Within HSE06, PbSb2O6 in P-31m (wavelength: 254) is found to have a refractive index at 254 nm on HSE06's bands of 2.41 and a birefringence at 254 nm on HSE06's bands of 0.229.